Simulation summary

r²SCAN run on one additional O atom incorporated in an amorphous Ta50C25N25 matrix, single supercell, highest TS on the easiest percolation path, d(Ta) = 2.04, 2.08, 2.09 Å (remark: a learned potential made the glass; no mode is imaginary here, as the unstable one also moves the host) finished: ω_min of the three O vibrational modes in the frozen-host approximation = 67 cm⁻¹, partial-Hessian vibrational frequency (only the O atom displaced, middle of three modes) = 423 cm⁻¹, highest of the three local vibrational mode (LVM) frequencies of O in the frozen host = 677 cm⁻¹
rev-vdW-DF2 run on subsurface interstitial O under the Al-terminated θ-CuAl2(001) surface, 1.4 O atoms/nm², most stable site up to 2.15 Å deep finished: O vib. freq. (fixed host, min. of 3 modes) = 307 cm⁻¹, intermediate frequency among the three frozen-host vibrational modes of the oxygen atom = 414 cm⁻¹, largest of the three oxygen vibration frequencies in the rigid-lattice approximation = 595 cm⁻¹
r²SCAN run on an extra O atom in amorphous WSi2, in one cell, at the most stable site, with nearby atoms Si 1.70, Si 1.75, Si 1.91 Å away (remark: a learned potential made the glass) finished: ω_min of the three O vibrational modes in the frozen-host approximation = 304 cm⁻¹, partial-Hessian vibrational frequency (only the O atom displaced, middle of three modes) = 401 cm⁻¹, highest of the three local vibrational mode (LVM) frequencies of O in the frozen host = 700 cm⁻¹
rev-vdW-DF2 run on atomic O on the Si-terminated MnP-type RhSi(011) surface, axes b < a < c, 1.3 O atoms/nm², most stable site finished: O vib. freq. (fixed host, min. of 3 modes) = 168 cm⁻¹, intermediate frequency among the three frozen-host vibrational modes of the oxygen atom = 273 cm⁻¹, largest of the three oxygen vibration frequencies in the rigid-lattice approximation = 741 cm⁻¹
rev-vdW-DF2 run on the transition state for diffusion of O into the Si-terminated NiSi2(111) surface, 2.0 O atoms/nm², between its most stable site on the surface and that up to 2.58 Å deep finished: frequency ν of the softer of the two O vibrations perpendicular to the diffusion path, host held fixed = 317 cm⁻¹, O vibrational frequency (higher of two transverse modes, frozen lattice) = 636 cm⁻¹
r²SCAN run on one additional O atom incorporated in an amorphous Ta50N32O18 matrix, single cell, lowest-energy site, Ta neighbors at 1.95, 2.05, 2.19 and 2.44 Å (remark: a learned potential made the glass) finished: ω_min of the three O vibrational modes in the frozen-host approximation = 310 cm⁻¹, partial-Hessian vibrational frequency (only the O atom displaced, middle of three modes) = 422 cm⁻¹, highest of the three local vibrational mode (LVM) frequencies of O in the frozen host = 693 cm⁻¹
rev-vdW-DF2 run on interstitial O atom in the subsurface layers of the Al/Sc-terminated Al3Sc(111) slab, weakest-bound O at 10.3 atoms/nm² (9/cell), most stable site at 2.15–4.3 Å depth, others still adsorbed (remark: the layer reconstructs the surface, and other reconstructions may be lower) finished: O vib. freq. (fixed host, min. of 3 modes) = 352 cm⁻¹, intermediate frequency among the three frozen-host vibrational modes of the oxygen atom = 459 cm⁻¹, largest of the three oxygen vibration frequencies in the rigid-lattice approximation = 485 cm⁻¹
rev-vdW-DF2 run on TS for inward diffusion of O at Rh(111), between the most favorable on-surface site and the most favorable site in the first 2.15 Å below the surface, 1.8 O atoms/nm² finished: frequency ν of the softer of the two O vibrations perpendicular to the diffusion path, host held fixed = 409 cm⁻¹, O vibrational frequency (higher of two transverse modes, frozen lattice) = 619 cm⁻¹
rev-vdW-DF2 run on TS for inward diffusion of O at Ta(110), O at 1.6 at./nm², between its strongest binding sites 0 to 2.15 Å and 2.15 to 4.3 Å under the surface finished: frequency ν of the softer of the two O vibrations perpendicular to the diffusion path, host held fixed = 537 cm⁻¹, O vibrational frequency (higher of two transverse modes, frozen lattice) = 568 cm⁻¹